DFT results

Within DFT-LDA, ordered MgS₀.₂Se₀.₈ (space group I4/mmm, #139) (remark: doubtful: it includes the strain energy of another functional's geometry) is found to have a ΔHf of -1.34 eV per atom.

AcCuOTe (space group P4/nmm, #129) was studied in GGA-PBEsol, where its ΔHf equals -1.89 eV per atom.